DFT results

According to r2SCAN+rVV10, triclinic HZO(001)/tungsten disilicide (001) (remark: an idealized interface; this method failed its lab check) has an inverse interfacial capacitance density at fixed ionic positions of -0.2 m²/F and a frozen-ion interfacial contribution to the equivalent oxide thickness of -0.1 Å.
According to r2SCAN+rVV10, P63mc BeO(11-20) on Fm-3m Ag(100) (remark: an idealized interface; this method failed its lab check) has an inverse interfacial capacitance density at fixed ionic positions of 3.6 m²/F and a frozen-ion interfacial contribution to the equivalent oxide thickness of 1.2 Å.
According to r2SCAN+rVV10, P63mc BeO(10-10) on P4/mmm TiAl(001) (remark: an idealized interface; this method failed its lab check) has an inverse interfacial capacitance density at fixed ionic positions of -0.6 m²/F and a frozen-ion interfacial contribution to the equivalent oxide thickness of -0.2 Å.
According to r2SCAN+rVV10, I41/amd TiO2(101) on P42/mnm IrO2(100) (remark: carriers leaked into the film; an idealized interface; this method failed its lab check) has an inverse interfacial capacitance density at fixed ionic positions of 0.8 m²/F and a frozen-ion interfacial contribution to the equivalent oxide thickness of 0.3 Å.